First-principles data

The initial uptake of tricarbonyl(1,3-cyclohexadiene)ruthenium after the inhibitor acetic acid (100 Pa; a full layer wherever it stays) on bare Ru(0001) versus methylated amorphous SiO₂ (a model of SiOCH), with 2.8 Si-CH₃ and 1.4 OH per nm² (at 10 Pa precursor) was studied in transition-state theory on r2SCAN+rVV10 (no better than guessing on published processes) (remark: this method missed its lab check on sticking probabilities; first steps on ideal surfaces, not a film's selectivity; one patch of a glass that a learned potential made; the slab may have a lower form; this approach missed its lab check on selectivity; uptake on Ru(0001) is rough; uptake on SiOCH may be too high), where its log10 of the uptake rate ratio of Ru(0001) to SiOCH at 150 °C equals -14.2, its log10 of the uptake rate ratio of Ru(0001) to SiOCH at 250 °C equals -12.1 and its log10 of the uptake rate ratio of Ru(0001) to SiOCH at 350 °C equals -10.7.